DFT results

Calculations on the (001) rock-salt BiY surface (space group Fm$\bar{3}$m, #225) (6.3 Å film) with PBEsol (remark: doubtful) yield a density of states within about 0.2 eV of the Fermi energy of 0.118 states/eV per atom.
Calculations on the (010) NiCo$_{5}$Fe$_{6}$ surface (space group Cmmm, #65) (17.8 Å film) with r²SCAN yield a density of states within about 0.2 eV of the Fermi energy of 0.598 states/eV per atom, a spin polarisation of the electronic states near the Fermi level of -52.50 % and a maximum atom-resolved spin moment of 3.162 Bohr magnetons.
Calculations on the (0001) CuAu$_{2}$ surface (space group P$\bar{3}$m1, #164) (13.4 Å film) with PBE yield a density of states within about 0.2 eV of the Fermi energy of 0.299 states/eV per atom.
Calculations on Hf$_{4}$CN (space group Cmmm, #65) with LDA yield a density of states within about 0.2 eV of the Fermi energy of 0.493 states/eV per atom.